Simulation summary

Crystal; Symmetry; Case; Method; Remark; Result
SrCrF4; I4/mcm; neutral Sr interstitial, 24-atom cell, from the pure elements; r²SCAN; -; ΔEf 1.67 eV
Sc2Cr2CSi2 (1 0 0); C2/m; 8.5 Å film; GGA-PBEsol; -; work function φ 3.66 eV
TiRhCu4; F-43m; Sc_Ti defect, 1 in 4; GGA-PBEsol; -; substitution energy E_sub -0.50 eV
MgLa2Co2 (1 0 1); P4/mbm; 8.7 Å film; GGA-PBEsol; -; surface energy σ 0.72 J m⁻²
Nb4CuGaC2; P-6m2; (11-20) surface, 7.8 Å film; r²SCAN; -; work function φ 3.64 eV
rubidium nickel tribromide (10-10); P6_3/mmc; 18.8 Å film; HSE; not the ground state; magnetic moment 0.40 μ_B/atom
2H-WS2; P63/mmc; Si substituting for S, 1 in 16; rVV10; doubtful: the moment doesn't fit the electron count, so bands are partly filled on this k-mesh; "net spin magnetisation per cell 0.694 μB; maximum site-projected spin moment 0.200 μB"
Pb4Se3Te; Cmmm; Bi_Te defect, 1 in 4; r²SCAN; -; "cell length a 8.864 Å; length of lattice vector b 12.56 Å; unit-cell parameter c 4.411 Å; ⟨d⟩ from the doped site to its 6 NNs 3.170 Å; change in average atomic volume -0.306 %"
ScHfIrRh; F-43m; -; HSE; -; density of states N(E) averaged over approximately EF ± 0.4 eV 0.506 states/eV per atom
La2NTe; P4/nmm; (001) surface, 9.3 Å film; GGA-PBEsol; -; work function φ 1.78 eV
Pd6NiCu; C2/m; V_Pd[0] defect (next to 3 Cu, 1 Ni and 8 Pd), 32-atom cell; WC; -; "density of states N(E) averaged over approximately EF ± 0.4 eV 1.444 states/eV per atom; DOS spin polarization near EF -31.65 %; maximum site-projected spin moment 0.976 μB"
InGaNAs (11-20); R3m; 5.6 Å film; r²SCAN; -; ionization potential 5.03 eV
Sc4Ru3Ga; R-3m; (10-10) surface, 6.5 Å film; WC; -; density of states N(E) averaged over approximately EF ± 0.2 eV 0.665 states/eV per atom
FeNi5 (1 1 0); P4/mmm; 3.5 Å film; SOGGA; doubtful: it includes the strain energy of another functional's geometry; surface energy σ 2.76 J m⁻²
InBP2 (11-20); P3m1; 5.4 Å film; HSE; -; calculated VBM–CBM gap 0.57 eV
Y2IrPdC; P4/mmm; -; vdW-DF-cx; -; density of states N(E) averaged over approximately EF ± 0.4 eV 0.411 states/eV per atom
Sc4SiGe3O14; R-3m; -; OFR2; doubtful: it includes the strain energy of another functional's geometry; heat of formation -2.78 eV/atom
MgPbSnS3 (11-20); P3m1; 9.9 Å film; LDA; -; calculated VBM–CBM gap 0.63 eV
LaNiRhSn2; P4/nmm; -; HSE; doubtful: it includes the strain energy of another functional's geometry; heat of formation -0.81 eV/atom
HgZnS2; -; (110) thin film, about 8 Å thick (on the ordered crystal's own axes), with Te for the outermost S; N12-SX; -; calculated VBM–CBM gap 2.40 eV
KHSe3; P-1; -; GGA-PBEsol; -; mean atomic volume 25.5 Å³/atom
CeTiGe (0 0 1); I4/mmm; 7.9 Å film; WC; -; "density of states N(E) averaged over approximately EF ± 0.2 eV 3.251 states/eV per atom; DOS spin polarization near EF 46.42 %; maximum site-projected spin moment 0.741 μB"
Ca3Al2Si2; Immm; (010) surface, 8.9 Å film; r2SCAN+rVV10; -; work function φ 3.41 eV
YZrP2 (10-10); R-3m; 5.5 Å film; rMS-RPBEl; doubtful: it includes the strain energy of another functional's geometry; surface energy σ 1.78 J m⁻²